With ωB97M-V/SMD//B3LYP-D4, we obtain for the first transition state in the aqueous cleavage of the Si-N bond of Si(NH2)2F-NHSiH3 (a cluster model of silicon nitride) by acid hydrolysis with H3O⁺ (1 further explicit water, etchant at 1 mol/L, associative path; at this point: Si-O forms) a Si-N Wiberg bond order (bond to the leaving group) of 0.84, an intrinsic atomic orbital charge on the central Si of 1.90 e, an intrinsic atomic orbital charge on the leaving N of -1.20 e and a Si-O Wiberg bond order (forming bond) of 0.06.
Calculations on TS1 for Si–N cleavage by H3PO4 in the SiCN cluster model Si(CH2SiH3)(OH)2-NHSiH3 in aqueous solution (3 further explicit waters, etchant at 1 mol/L, associative path; at this point: Si-O forms) with ωB97M-V/SMD//B3LYP-D4 yield a Si-N Wiberg bond order (bond to the leaving group) of 0.52, an intrinsic atomic orbital charge on the central Si of 1.78 e, an intrinsic atomic orbital charge on the leaving N of -0.93 e and a Si-O Wiberg bond order (forming bond) of 0.13.